DFT results

PET-OMAD-S (machine-learned potential) run on Rb2ScInI2Br4 in P-1 finished: transverse speed of sound in a polycrystal = 1.063 km/s, elastic Debye temperature = 106.2 K
DFT (PBEsol) run on MoPt in Pmma finished: transverse speed of sound in a polycrystal = 3.104 km/s, elastic Debye temperature = 418.8 K